{"compound": "Lu2ZrO5", "system": "(001) film, film thickness ~11 Å, plane indexed on the ordered lattice, Sc replacing the outermost Lu atoms", "method": "HSE06", "electron affinity χ [eV]": 1.27}
{"compound": "Ca2Pd4SnSi3", "space_group": "P-4m2", "method": "BLYP", "density of electronic states g(E) within roughly 0.4 eV on either side of the Fermi level [states/eV per atom]": 0.471}
{"compound": "SrMgHfPt2", "space_group": "I-4m2", "system": "(100) surface, 6.5 Å film", "method": "HSE06", "remark": "doubtful: it includes the strain energy of another functional's geometry", "surface energy σ [J/m2]": 1.14}
{"compound": "Sn4SSe7", "space_group": "Cm", "system": "sheet, 1-layer-thick film", "method": "r2SCAN+D3(BJ)", "remark": "doubtful", "electron affinity χ [eV]": 5.19}
{"compound": "Zr2FeSi2", "space_group": "C2/m", "method": "SevenNet-0 (machine-learned potential)", "polycrystalline shear modulus in the Voigt-Reuss-Hill approximation [GPa]": 53.59, "modulus of elasticity (Hill average) [GPa]": 144.3, "Poisson's ratio (Hill)": 0.346, "polycrystalline P-wave velocity [km/s]": 6.144, "S-wave velocity of the polycrystalline material [km/s]": 2.980, "elastic Debye temperature θD [K]": 394.0}
{"compound": "Ca2Zn4Ga3Si", "space_group": "P-4m2", "method": "HISS", "density of electronic states g(E) within roughly 0.4 eV on either side of the Fermi level [states/eV per atom]": 0.245}
{"compound": "Mg2In5Bi", "space_group": "Pbam", "method": "PBEsol", "density of electronic states g(E) within roughly 0.4 eV on either side of the Fermi level [states/eV per atom]": 0.447}
{"compound": "ZrTaSn2S8", "space_group": "P2/m", "system": "Sb substitutional on Sn (site 2 of 2), substitution level 1/4", "method": "LDA", "density of electronic states g(E) within roughly 0.4 eV on either side of the Fermi level [states/eV per atom]": 0.331}